First-principles data

* adsorbed Al(C2H5)3 on the aluminum-terminated (001) surface of θ-phase CuAl2 already carrying 6.2 C2H5 per square nanometer, surface cell area 1.46 nm²: rev-vdW-DF2 (remark: this method missed its lab check on clean surfaces; the surface itself rearranges; it binds differently on the clean surface) change in adsorption energy from the clean surface (positive if weaker) 0.61 eV
* gaseous SiF3(OSiH3), name: trifluoro(siloxy)silane: ωB97M-V//ωB97X-D3(BJ) (remark: not checked against measurements; the ion is at best metastable) adiabatic electron affinity -0.54 eV, anion vertical detachment energy 2.01 eV
* amorphous Si2N2O slab bearing NH2 (1.7 nm⁻²), OH (3.4 nm⁻²) and NH (3.4 nm⁻²), butanethiol adsorbed, 1.18 nm² slab cell, gas phase at 10 Pa: transition-state theory on HSE06-D3(BJ)//r2SCAN+rVV10 (remark: not checked against measurements; one patch of a glass that a learned potential made; the slab has a lower form) log10 of the equilibrium fractional coverage by the intact molecule, ignoring reactions (250 °C) -5.9
* process e⁻ + Ni(OAc)2 → Ni(OAc)⁻ + OAc (DEA, gas phase): B2GP-PLYP-D3(BJ)//ωB97X-D3(BJ) (remark: not checked against measurements; a ground state's spin is unsure) thermochemical threshold energy at 0 K 2.97 eV
* clean (100) facet of TiN, ordered monolayer of the carboxylic acid C13H26O2 (R-COOH → RCOO* + ½ H2, R = dodecyl), coverage 3.2 molecules nm⁻², 2 per surface cell: optB88-vdW on rev-vdW-DF2 geometries (remark: not checked against measurements) reaction energy per molecule (from the uncoated surface and the gas, negative if favourable) -3.69 eV
* Ru(0001)-p(2×2)-O (θ = 1/4, hcp sites), N atom (bonded to 2 C and Si; one of 2 alike) of intact adsorbed SiMe2(NMe2)2, adsorption density 0.99 nm⁻²: PBEsol ΔSCF on r2SCAN+rVV10 geometries (remark: not checked against measurements) core-level N 1s binding-energy shift (relative to N bonded to 2 C and Si in gaseous SiMe2(NMe2)2, after adding the adsorbate-free surface's work function) 0.01 eV
* isolated slab with 8 metal-atom layers built from bulk P21/c ZrO2 in the (111) orientation, zero adsorbate coverage: one-shot HSE06 on r2SCAN+rVV10 orbitals and geometries (remark: not checked against measurements; the k-mesh can miss a band edge) electron affinity (from the bulk band edge, mean of both faces) 2.65 eV
* bare RuAl(110), C atom (bonded to O and S, and to 2 Ru of the surface) of intact adsorbed COS, coverage 1.00 per nm²: PBEsol ΔSCF on r2SCAN+rVV10 geometries (remark: not checked against measurements; at best metastable, as a reacted form is lower) core-level C 1s binding-energy shift (relative to C bonded to O and S in gaseous COS, after adding the adsorbate-free surface's work function) -4.84 eV
* process e⁻ + CoI(CO)2 → CoI(CO)⁻ + CO (DEA, gas phase): CCSD(T)//ωB97X-D3(BJ) (remark: not checked against measurements) thermochemical threshold energy at 0 K -1.06 eV
* HfO2 (amorphous, 6.7 surface OH per nm²), C atom (bonded to 3 H and C) of intact adsorbed SiMe3(OEt), adsorption density 0.84 nm⁻²: HSE06 ΔSCF on r2SCAN+rVV10 geometries (remark: not checked against measurements; one small patch, and a learned potential made the glass) core-level C 1s binding-energy shift (relative to C bonded to 3 H and C in gaseous SiMe3(OEt)) -0.74 eV
* pair of neutral Se and I atoms in vacuum, state: lowest found, ratio: interaction energy / unscreened nuclear repulsion energy: scalar-relativistic r2SCAN (remark: not checked against measurements) screening function (0.7 Å apart) 0.0240, screening function (0.8 Å apart) 0.0167, screening function (0.9 Å apart) 0.0116, screening function (1 Å apart) 0.00830, screening function (1.1 Å apart) 0.00604, screening function (1.2 Å apart) 0.00443
* Ta in Im-3m, (6 5 -1) free surface, vicinal to (110), no surface reconstruction: RPBE on rescaled PBEsol geometries (remark: not checked against measurements) work function 4.32 eV
* amorphous oxide with a metal composition of In:Ga:Zn = 2:1:3, O vacancy holding one H (charge 0; as H on metal; the missing O was bonded to 2 In, 1 Ga and 1 Zn; nearest metals In at 1.7 Å, In at 1.8 Å, Ga at 2.5 Å, Zn at 2.6 Å and Zn at 3.2 Å): LAK on r2SCAN geometries (remark: not checked against measurements; a learned potential made the glass; this form is never the stable one in HSE06) standard deviation of the whole ESR pattern from In, Ga and H hyperfine splittings 264.9 mT, standard deviation of the whole ESR pattern from In, Ga and H hyperfine splittings (without the nucleus that adds most) 142.6 mT, participation ratio of the spin (as a share of a cell of about 160 atoms) 0.057
* isolated Ir adatom on Cu(110) under 3% biaxial tensile strain: RPBE (remark: not checked against measurements; the adatom is metastable, as it's lower once it enters or rearranges the surface) hopping diffusion barrier in the easiest direction 0.463 eV, hopping diffusion barrier in the second easiest direction 1.744 eV, barrier for exchange with a surface atom 0.292 eV
* TaF5 adsorbed on α-quartz SiO2(0001) with 9.7 × 10¹⁴ geminal silanols per cm², molecularly adsorbed at 0.70 per nm²: ωB97M-V//r2SCAN+rVV10 (remark: the same calculation in r2SCAN+rVV10 missed its lab check; counts from the monomer, though the vapour can be largely dimers) adsorption energy (negative if bound) -1.24 eV
* OSiO* → SiO* + O* on the Si-terminated Mo3Si(110) surface: r2SCAN+rVV10//rev-vdW-DF2 (remark: not checked against measurements) reaction energy (each species adsorbed separately) 0.58 eV
* hydrogenated amorphous silicon carbonitride (SiCN:H) with 21% H (modelled as Si46N32C26H28), one H2O molecule, at one cell's lowest site, centred 1.9 Å from the nearest atom of the undisturbed glass, closest contact H to H 1.59 Å, at rest: r2SCAN+rVV10 (remark: the glass is a bond-switching model; for the intact gas, which may also react with the glass) Bader charge of the molecule -0.04 e, longest bond length in the molecule 0.977 Å, largest displacement of an atom of the glass 0.19 Å, strain energy of the glass 0.06 eV
* amorphous oxide with a metal composition of In:Ga:Zn = 1:2:1, O atom (neighbours Ga at 1.86 Å (which has 3 O), Ga at 1.95 Å (4 O), In at 2.16 Å (5 O); 1.93 Å from the defect) at an O vacancy holding one H (charge 0; as H on metal; the missing O was bonded to 1 In, 1 Ga and 1 Zn; nearest metals In at 2.0 Å, Zn at 2.1 Å, Ga at 2.5 Å, Ga at 3.2 Å and Zn at 3.5 Å): HSE06 on r2SCAN geometries (remark: a learned potential made the glass; this form is never the stable one in HSE06) net s spin on the atom (in its PAW sphere) 0.004 electrons, net p spin on the atom (in its PAW sphere) 0.067 electrons
* bixbyite In2O3 in Ia-3, N on O's site, charge +3, 2 unpaired electrons, N relaxed off the site, no free-carrier scattering, 1e20 defects/cm³: HSE06 (partly with r2SCAN force constants) + T-matrix and Boltzmann transport (remark: the same calculation in r2SCAN missed its lab check on dopants that give free carriers; the defect's scattering is probably a little low; leaves out scattering by the defect's spin or reorientation; rough, as an atom is too loosely held to be harmonic) lattice thermal conductivity at 300 K (with only the defect's force-constant change) 8.26 W/(m K)
* Mo(110) with a terrace I coverage of 3.6 nm⁻², etch step *MoI3 + *I → MoI4(g) (the Mo is an adatom, and takes I from the terrace), 1.12 nm² surface cell: r2SCAN+rVV10 (remark: not checked against measurements; the open-shell product is less sure) reaction energy (to the separated products) 6.93 eV, desorption energy of the gaseous product 6.98 eV
* gaseous TiCp(NH2)2⁻, triplet, anion of: diamido(cyclopentadienyl)titanium: ωB97X-D3(BJ) shortest Ti-C distance (center to ligand) 2.377 Å, longest Ti-C distance (center to ligand) 2.445 Å, Ti-N distance (center to ligand) 2.036 Å, smallest Cp-Ti-N angle 128 degrees, largest Cp-Ti-N angle 130 degrees, N-Ti-N angle 102 degrees
* dissociative electron ionisation of an isolated MoF4(NH2) molecule into MoF3(NH2)⁺, atomic fluorine and 2 outgoing electrons: r2SCAN-D4//ωB97X-D3(BJ) (remark: not checked against measurements) thermochemical threshold energy at 0 K 12.80 eV
* interstitial O in amorphous In-Ga-Zn-O with an In:Ga:Zn atomic ratio of 2:1:2, at a site where it rests at charge 0 as a peroxide ion, with O bonded to Ga at 2.12 Å, In at 2.23 Å, and O bonded to Ga at 1.94 Å, Zn at 1.97 Å, Fermi level at the conduction band minimum, against ½O2: HSE06 (remark: a learned potential made the glass; not checked against measurements, and a related check on crystals missed; a single hole may be bound too weakly; one site in one model) formation energy (charge -1) 0.80 eV
* low-density a-InGaZnO4 (ρ = 4.75 g/cm³), O atom (bonded to 1 In and 2 Ga; 3.40 Å from the defect) at interstitial H (charge +1; as a hydroxyl; nearest metals Ga at 2.3 Å, Ga at 2.6 Å, In at 2.7 Å, Ga at 2.9 Å and Ga at 3.1 Å): r²SCAN (remark: not checked against measurements; a learned potential made the glass; includes a lasting rearrangement of the glass; without the cell's charged background, about 0.2 eV higher per unit of positive charge; with the core hole its sign may differ) initial-state O 1s binding-energy shift (relative to its element's mean in the defect-free film) 0.37 eV, initial-state O 1s binding-energy shift (relative to the same atom without the defect) -0.09 eV